Calculated properties

Compound & Symmetry & Case & Functional & Remark & Change of the net moment by a vacancy [μB] \\
\hline
NaTh$_{2}$As$_{3}$O$_{12}$ & Cc & neutral point defect V$_\text{O}$ & r2SCAN meta-GGA & - & 0.00 \\
Al$_{5}$Gd$_{3}$O$_{12}$ & Ia-3d & neutral point defect V$_\text{Al}$ & r2SCAN meta-GGA & - & 1 \\
tetragonal CdP$_{2}$ & - & neutral point defect V$_\text{Cd}$ & r2SCAN meta-GGA & - & 1.97 \\
ScYN$_{2}$ & Fd-3m & neutral point defect V$_\text{N}$ & r2SCAN meta-GGA & - & 0.00 \\
Ti$_{2}$AuAg$_{3}$Tl$_{4}$Te$_{8}$ & P222 & neutral point defect V$_\text{Ag}$ & r2SCAN+rVV10 & - & 0.00 \\
Ir$_{4}$BiPb$_{3}$O$_{14}$ & Pmma & neutral point defect V$_\text{O}$ & r2SCAN meta-GGA & - & 0.00 \\
WFeBa$_{2}$O$_{8}$ & I-4 & neutral point defect V$_\text{O}$ & r2SCAN meta-GGA & - & 0.00 \\
PdNiTi$_{6}$ & Pm-3 & neutral point defect V$_\text{Ni}$ & DFT (PBEsol) & - & 0.00 \\
LaSiAsO6 & P312 & neutral O vacancy & r2SCAN meta-GGA & - & 0.00 \\
Bi$_{2}$O$_{2}$Se & I4/mmm & neutral point defect V$_\text{Bi}$ & r2SCAN meta-GGA & - & 0.00 \\
Ta$_{8}$Al$_{8}$Nd$_{3}$Sr$_{13}$O$_{48}$ & F-43m & neutral point defect V$_\text{O}$ & r2SCAN meta-GGA & 4f moments left out & 0.08 \\
Mo$_{2}$Cs$_{3}$N$_{5}$ & I4$_{1}$ & neutral point defect V$_\text{N}$ & r2SCAN meta-GGA & - & 0.97 \\